| compound | space group | system | functional | remark | isotropic hyperfine parameter A_iso of ¹⁴N [MHz] | nitrogen-14 anisotropic hyperfine parameter (A∥ − a)/2 [MHz] |
|---|---|---|---|---|---|---|
| wurtzite AlN | P63mc | Pt on Al's site, charge +2, spin 1/2, about Cs symmetry, nucleus: N with 3 Al at 1.94 to 1.95 Å and 1 Pt at 1.97 Å, 1.97 Å from the atom with the most spin | r²SCAN on HSE06 geometries | in a test radical the isotropic part was over 25% off the all-electron value | 3.73 | 4.55 |